DFT results

CoF* → Co* + F* on CoSi2(110) (Co/Si termination) was studied in RPBE//rev-vdW-DF2, where its activation barrier from the adsorbed reactant equals 0.87 eV.
Within optB88-vdW//rev-vdW-DF2, MoCl4* → MoCl3* + Cl* on the Si-terminated Mo3Si(110) surface with 3.7 N(CH3)2/nm² preadsorbed (lateral cell area: 1.35 nm²) (remark: the same calculation in rev-vdW-DF2 missed its lab check on clean surfaces' barriers; the layer rearranges into a higher form than its reference, and a lower one may exist; the search may have missed a lower arrangement of the layer) is found to have an activation barrier from the adsorbed reactant of 0.56 eV, an energy of the transition state relative to the gas-phase reactant of -2.21 eV and an energy of the transition state less that on the clean surface, both relative to the gas of 0.83 eV.
the elementary step SiH2Cl2* → SiH2Cl* + Cl* on the Ni/Si-terminated NiSi(111) surface precovered by 1.3 iPr-amd nm⁻² (1.54 nm² cell, iPr-amd: N,N'-diisopropylacetamidinate) was studied in rev-vdW-DF2 (remark: this method missed its lab check on clean surfaces' barriers), where its activation barrier from the adsorbed reactant equals 0.53 eV, its reverse activation barrier from the separately adsorbed products equals 1.69 eV and its energy of the transition state relative to the gas-phase reactant equals 0.01 eV.
Within RPBE//rev-vdW-DF2, the reaction HCl* → Cl* + H* on Rh(211) precovered with 5.6 Cl per nm² (1.07 nm² cell) (remark: the reactant is unbound in this method, so this means little) is found to have an activation barrier from the adsorbed reactant of 0.17 eV.